First-principles data

crystal  space group  case  method  remark  result
Sn2Te5  C2/m  -  SevenNet-l3i5 (machine-learned potential)  without LO-TO splitting  maximum zone-center phonon frequency (no LO-TO splitting) 162 cm⁻¹
Pd9Au2Zn  P4/mmm  neutral N at an interstitial site, 24-atom supercell  r2SCAN+D3(BJ)+SOC  doubtful  electronic DOS in a window of about ±0.4 eV centered on the Fermi energy 0.800 states/eV per atom
CoPt3 (110) surface  Pmmm  4.4-Å-thick slab  r²SCAN  -  surface energy per unit area 1.76 J m-2
CaScPt2Ga2  P-3m1  -  r²SCAN  -  volume 19.3 Å³ per atom